Simulation summary

Ga vacancy near the buried interface between amorphous Al2O3 (top) and amorphous InGaZnO4 (bottom), 0.4 Å into the amorphous InGaZnO4 from interface 1 / HISS (remark: one site in one model; includes a wider rearrangement of the stack; the same calculation in HSE06 missed its lab check) / Fermi level above the amorphous InGaZnO4 VBM at which charge states +1 and -1 have equal formation energy 2.47 eV / Fermi level above the amorphous InGaZnO4 VBM at which charge states +1 and -3 have equal formation energy 2.52 eV
missing O atom with N added, near the boundary of amorphous SiO2 on amorphous InGaZnO4 (model 2), 0.5 Å into the amorphous SiO2 from interface 2 / HISS (remark: one site in one model; the same calculation in HSE06 missed its lab check) / Fermi level above the amorphous InGaZnO4 VBM at which charge states +2 and 0 have equal formation energy 2.31 eV